{"compound": "amorphous Hf64Si22Al14 oxide", "method": "r²SCAN", "remark": "a learned potential made the glass", "total dielectric constant (electronic + ionic)": 14.024}
{"compound": "Lu/Sr-doped HfO2 glass (9 cation % Lu and 6 cation % Sr)", "method": "r²SCAN+rVV10", "remark": "a learned potential made the glass", "harmonic cV at 500 K [kJ/(kg K)]": 0.320, "harmonic cV at 600 K [kJ/(kg K)]": 0.330}
{"compound": "germanium-arsenic-tellurium-sulfur glass (12 at.% Ge, 30 at.% As, 26 at.% Te and 32 at.% S)", "method": "r²SCAN+rVV10", "remark": "a learned potential made the glass", "harmonic cV at 500 K [kJ/(kg K)]": 0.325, "harmonic cV at 600 K [kJ/(kg K)]": 0.328}
{"compound": "silicon-tellurium glass (21 at.% Si and 79 at.% Te)", "method": "r²SCAN+rVV10", "remark": "a learned potential made the glass", "density d [g cm⁻³]": 4.90}
{"compound": "In-Ge-Sn-W-O glass (cation ratio In:Ge:Sn:W = 55:21:14:10)", "method": "r²SCAN+rVV10", "remark": "a learned potential made the glass; this method failed its lab check; its conductivities tend to be low", "thermal conductivity (Allen-Feldman, 300 K) [W m⁻¹ K⁻¹]": 0.650, "thermal diffusivity κ/(ρc) at room temperature [mm²/s]": 0.279}
{"compound": "copper-nitrogen glass (68 at.% Cu and 32 at.% N)", "method": "r²SCAN", "remark": "a learned potential made the glass", "harmonic cV at 100 K [kJ/(kg K)]": 0.260, "harmonic cV at 150 K [kJ/(kg K)]": 0.325, "harmonic cV at 200 K [kJ/(kg K)]": 0.372, "harmonic cV at 250 K [kJ/(kg K)]": 0.407, "harmonic cV at room temperature [kJ/(kg K)]": 0.432, "harmonic cV at 400 K [kJ/(kg K)]": 0.464}
{"compound": "SiN0.562 glass (2.362 g/cc)", "method": "r²SCAN", "remark": "a learned potential made the glass", "total dielectric constant (electronic + ionic)": 10.853}
{"compound": "Al21.7O65.2P13 glass", "method": "r²SCAN+rVV10", "remark": "a learned potential made the glass; this method failed its lab check; its conductivities tend to be low", "thermal conductivity (Allen-Feldman, 300 K) [W m⁻¹ K⁻¹]": 0.912, "thermal diffusivity κ/(ρc) at room temperature [mm²/s]": 0.454}